Simulation summary

At the rev-vdW-DF2 level, the band of the symmetric Mo-C stretch of CH2 bonded to C and three Mo (mixed with the skeletal bend at Mo bonded to C and 10 Mo; one mode per cell) at the reacting site after the step Et* → CH2=CH2* + H* (earlier: Et is adsorbed alone) on bare Mo(110) (1.1 nm² cell) (remark: not checked against measurements; the product may have lower forms) shows an infrared intensity per cell for polarization perpendicular to the surface of 0.0 km/mol.

At the DD-PBE0 on HSE06 geometries level, a Mn substitutional on Zr in monoclinic ZrO$_2$ (space group P2$_1$/c) (charge +1, spin 2, about C1 symmetry, nucleus: O with 1 Mn at 1.89 Å and 3 Zr at 2.19 to 2.32 Å, 1.89 Å from the atom with the most spin) shows an isotropic hyperfine interaction with the oxygen-17 nucleus of 2.09 MHz, an anisotropic part b of the ¹⁷O hyperfine interaction (A∥ = a$_{iso}$ + 2b) of 3.03 MHz, an electric quadrupole interaction constant eQV_zz/h of O-17 of -4.66 MHz and a site spin magnetisation (Voronoi-cell integration) of -0.017 electrons.

At the rev-vdW-DF2 level, an ordered monolayer of the thiol C18H38S (R-SH → RS* + H*, R = octadecyl, H* on a surface anion) on Al$_2$O$_3$(0001) (α phase, clean surface) (3.41 molecules per nm², 2 per cell) shows a N$_{gauche}$ in the tails of 0 per cell, a number of adsorbate–surface bonds averaged over the molecules of 1 per molecule and a mean bond length between adsorbate S and surface Al of 2.21 Å.

According to r2SCAN+rVV10, a Si atom (in C3H9Si; bonded to 3 C, and to O of the surface) of reacted SiHMe3 (split into C3H9Si (on O) and OH (with O from the slab, with no bond to the surface)) on clean (111) surface of Cu$_2$O (coverage 0.81 per nm²) (remark: another termination may be more stable; the surface is metastable, as it has a lower form; includes a rearrangement of the slab; other products may be lower) has a shortest Si-C bond distance of 1.85 Å, a maximum Si–C bond length of 1.86 Å, a Si–O bond length to the surface of 1.70 Å and a perpendicular height above the outermost heavy atom of the adsorbate-free substrate of 2.5 Å.

At the GGA-PBEsol level, the band of the symmetric C-H stretch of CH3 bonded to C (one mode per cell) at the reacting site after the step EtSH → SEt* + H* (EtSH dissociates at a bond to H) on bare W(110) (1.1 nm² cell) (remark: not checked against measurements; the product may have lower forms) shows an infrared intensity per cell for polarization perpendicular to the surface of 4.2 km/mol.

According to HSE06 on r2SCAN geometries, a Ga atom (bonded to 4 O; 3.21 Å from the defect) at an O vacancy (charge 0; the missing O was bonded to 1 Ga and 2 Zn; nearest metals Ga at 1.5 Å, Zn at 1.5 Å, Zn at 2.1 Å, Ga at 3.2 Å and Zn at 3.4 Å) in amorphous Ga-Zn oxide (Ga:Zn = 1:2) (remark: such values missed their lab check; a learned potential made the glass; the sign means little, as η is near 1) has a nuclear quadrupole coupling constant C_Q of ⁷¹Ga of 19.5 MHz.

At the PBE0-D3(BJ)//ωB97X-D3(BJ) level, the gas-phase ligand exchange TiCpCl3 + AlCl3 → TiCl4 + AlCpCl2 (remark: not checked against measurements; the saddle lies below the separated products) shows a singlet TS enthalpy relative to isolated reactants (T = 298 K) of 73.6 kJ/mol.

According to r2SCAN molecular dynamics, the recoil ejection of Br from the surface of initially bare amorphous HfO2, then modified (added HBr: 0.8 per nm²) (kick along the outward normal to the Br atom, which has 1 Br-Hf bond to the surface and is outermost, 1.19 nm² cell at 0 K) (remark: not checked against measurements; the fragment may still share charge with the slab where its flight was stopped; a learned potential made the glass) has an outward E$_{kin}$ of Br after escape (estimate for 5.534 eV recoil) of 0.02 eV.